the study of adsorption in the RPA (on RPBE's orbitals and structures) predicts that NiAlSi(111) in F-43m (sites: 2) has an energy of on-top CO relative to the most favourable alternative site in the random-phase approximation of -0.42 eV.